Mo transport along the (11-24)/[1-100] symmetric tilt grain boundary in hexagonal close-packed Ru by RPBE (remark: the same calculation in r2SCAN missed its lab check) → segregation energy from its most stable site in bulk Ru (negative if bound) -0.13 eV